{"formula": "PbPtS3", "sg": "Pnma, #62", "case": "temperature: 300", "xc": "r2SCAN+rVV10", "lattice thermal conductivity along c at 300 K by the Boltzmann equation in r2SCAN [W/(m K)]": 1.25}
{"formula": "CaZnBr4", "sg": "Pnma, #62", "case": "temperature: 300", "xc": "r2SCAN+rVV10", "lattice thermal conductivity along c at 300 K by the Boltzmann equation in r2SCAN [W/(m K)]": 0.58}
{"formula": "Cs3CuSi4", "sg": "Pmmn, #59", "case": "temperature: 300", "xc": "r2SCAN meta-GGA", "lattice thermal conductivity along c at 300 K by the Boltzmann equation in r2SCAN [W/(m K)]": 1.45}
{"formula": "Rb4KTlCd2Ga2Se8", "sg": "P21", "case": "temperature: 300", "xc": "r2SCAN meta-GGA", "lattice thermal conductivity along c at 300 K by the Boltzmann equation in r2SCAN [W/(m K)]": 0.24}
{"formula": "PdIBr", "sg": "I-4", "case": "temperature: 300", "xc": "r2SCAN meta-GGA", "lattice thermal conductivity along c at 300 K by the Boltzmann equation in r2SCAN [W/(m K)]": 1.38}
{"formula": "CsRbSnSiTe4", "sg": "P21/c, #14", "case": "temperature: 300", "xc": "r2SCAN+rVV10", "lattice thermal conductivity along c at 300 K by the Boltzmann equation in r2SCAN [W/(m K)]": 0.19}
{"formula": "cubic zirconium oxysulfide", "case": "temperature: 300", "xc": "r2SCAN meta-GGA", "lattice thermal conductivity along c at 300 K by the Boltzmann equation in r2SCAN [W/(m K)]": 9.24}
{"formula": "gamma′-vanadium(V) oxide", "sg": "Pnma, #62", "case": "temperature: 300", "lab value": "V2O5 (Pmmn): thermal conductivity = 4.4 W/(m K) (298 K)", "xc": "r2SCAN+rVV10", "lattice thermal conductivity along c at 300 K by the Boltzmann equation in r2SCAN [W/(m K)]": 1.89}